Simulation summary

intermetallic RhPt$_{2}$Pd$_{8}$ (001) (C2/m, no. 12) (d$_{slab}$ = 11.8 Å) was studied in DFT (r2SCAN), where its mean distance to the nearest neighbour equals 2.681 Å, its distance between the film's outermost nuclei equals 11.04 Å and its shortest distance between two atoms equals 2.615 Å.
Within SevenNet-l3i5 (machine-learned potential), Hf2Ti2Ni4SiGe3 (Cm) is found to have a formation energy of -0.71 eV/atom.
Within PET-OMAD-S (machine-learned potential), a P substitutional on Te (P$_{Te}$) in Y$_{4}$As$_{3}$Te (Pmmm, no. 47) (1 out of 4) is found to have a substitution energy of -0.55 eV.
intermetallic SrScSn (100) (P4/nmm, no. 129) (d$_{slab}$ = 7.2 Å) was studied in DFT (PBEsol), where its surface energy equals 0.93 J/m2.